DFT results

Within GFN1-xTB (tight binding), Ge<sub>2</sub>Si<sub>5</sub>C in P3m1, No. 156 (P = 6 GPa) is found to have a density of electronic states g(E) within roughly 0.2 eV on either side of the Fermi level of 0.090 states/eV per atom.
the Sr-Sc-Ag-Ga compound SrScAg<sub>2</sub>Ga<sub>2</sub> in P-3m1, No. 164 was studied in r2SCAN-L, where its density of electronic states g(E) within roughly 0.2 eV on either side of the Fermi level equals 0.510 states/eV per atom.
Within PBEsol+SOC, Mg6MnAs2 in P-62m (+0.75% uniaxial strain along [0001]) is found to have a density of electronic states g(E) within roughly 0.2 eV on either side of the Fermi level of 0.617 states/eV per atom, a largest local spin magnetic moment μ<sub>spin</sub> of 3.399 Bohr magnetons and a maximum absolute local orbital moment of 0.031 Bohr magnetons.
Within WC, the Hf-Cr-Au compound HfCrAu<sub>6</sub> in P4/mmm, No. 123 (remark: not the ground state) is found to have a density of electronic states g(E) within roughly 0.2 eV on either side of the Fermi level of 0.617 states/eV per atom, a spin polarisation near the Fermi level of 2.32 % and a largest local spin magnetic moment μ<sub>spin</sub> of 3.805 Bohr magnetons.
TaRuCoGa in F-43m was studied in LDA (VWN), where its density of electronic states g(E) within roughly 0.2 eV on either side of the Fermi level equals 0.710 states/eV per atom, its average v<sub>F</sub> equals 2.536 10⁵ m/s, its spin polarisation near the Fermi level equals 23.00 % and its largest local spin magnetic moment μ<sub>spin</sub> equals 0.580 Bohr magnetons.
Within LDA, RhAs (rhodium arsenide) in P6<sub>3</sub>/mmc, No. 194 is found to have a density of electronic states g(E) within roughly 0.2 eV on either side of the Fermi level of 0.573 states/eV per atom and an average v<sub>F</sub> of 5.988 10⁵ m/s.
Within r²SCAN, the Pt-Ni compound Pt<sub>3</sub>Ni<sub>2</sub> in P-1, No. 2 (ferromagnetic order) is found to have a density of electronic states g(E) within roughly 0.2 eV on either side of the Fermi level of 0.866 states/eV per atom, a spin polarisation near the Fermi level of -56.79 % and a largest local spin magnetic moment μ<sub>spin</sub> of 1.028 Bohr magnetons.
Within optB88-vdW, the Pt-Rh compound PtRh<sub>4</sub> in I4/m, No. 87 is found to have a density of electronic states g(E) within roughly 0.2 eV on either side of the Fermi level of 1.465 states/eV per atom.
Sc<sub>4</sub>PtCdAlGa in R3m, No. 160 was studied in GGA-PBEsol, where its density of electronic states g(E) within roughly 0.2 eV on either side of the Fermi level equals 0.560 states/eV per atom.
AgSc<sub>2</sub>CSn in P4/mmm, No. 123 (lattice fixed to that of MgSc<sub>2</sub>CSn) was studied in GGA-PBEsol, where its density of electronic states g(E) within roughly 0.2 eV on either side of the Fermi level equals 0.419 states/eV per atom, its Voigt–Reuss–Hill shear modulus equals 57.61 GPa, its Young's modulus E in the Hill approximation equals 145.1 GPa, its C11 equals 199.8 GPa, its C12 equals 44.29 GPa and its C13 equals 58.08 GPa.
A two-dimensional structure of TaMoS<sub>2</sub>Se<sub>2</sub> (uniaxial strain of +2% parallel to the shortest primitive vector) was studied in r2SCAN+rVV10, where its density of electronic states g(E) within roughly 0.2 eV on either side of the Fermi level equals 0.427 states/eV per atom.
θ-TaN in P-6m2, No. 187 (under +2.25% shear between [1-100] and [11-20]) was studied in GGA-PBEsol, where its density of electronic states g(E) within roughly 0.2 eV on either side of the Fermi level equals 0.031 states/eV per atom, its strain energy per atom equals 3.844 meV atom⁻¹ and its shear stress τ equals 5.238 GPa.
Within LDA, CoAu5Ga2Bi2 in P3m1 is found to have a density of electronic states g(E) within roughly 0.2 eV on either side of the Fermi level of 0.449 states/eV per atom.
Within HSE, CeCu2Si2 in I4/mmm is found to have a density of electronic states g(E) within roughly 0.2 eV on either side of the Fermi level of 0.599 states/eV per atom.
CsCl-type RhAl (+1.5% (001) biaxial strain, out-of-plane dimension fixed) was studied in mBEEF, where its density of electronic states g(E) within roughly 0.2 eV on either side of the Fermi level equals 0.287 states/eV per atom, its average v<sub>F</sub> equals 5.280 10⁵ m/s, its strain energy per atom equals 8.135 meV atom⁻¹ and its direction-averaged in-plane stress σ<sub>ip</sub> (positive for tension) equals 7.236 GPa.
CrV<sub>2</sub>CN<sub>2</sub> in I4/mmm, No. 139 was studied in optB88-vdW (remark: not the ground state), where its density of electronic states g(E) within roughly 0.2 eV on either side of the Fermi level equals 0.774 states/eV per atom, its spin polarisation near the Fermi level equals 5.86 % and its largest local spin magnetic moment μ<sub>spin</sub> equals 1.377 Bohr magnetons.